At the HSE06 on r2SCAN geometries level, an O atom (bonded to 2 In and 1 Ga at 1.86 to 2.13 Å) in amorphous InGaZnO4 (cooled at 270 K/ps) (defect-free, quenched sample 3) (remark: such values missed their lab check; a learned potential made the glass) shows a C_Q(¹⁷O) of 4.89 MHz. According to rev-vdW-DF2//r2SCAN+rVV10, the reaction O-H* + Si2Cl6 → O-SiCl3* + SiHCl3 (first ligand exchange; SiCl3 = trichlorosilyl) on OH-terminated α-cristobalite SiO<sub>2</sub>(101) with 4.9 OH nm⁻² as single silanols (lateral cell size 1.63 nm²) (remark: r2SCAN+rVV10 missed its lab check on barriers; a higher saddle may lie on the way) has an E<sub>a</sub> (from the adsorbed state) of 1.47 eV, a relative energy of the TS (separated reactants = 0) of 0.93 eV, a reverse barrier height measured from the adsorbed product state of 2.39 eV and an overall barrier for reaction and desorption, taken as the largest uphill energy difference from any earlier to any later state of 1.47 eV.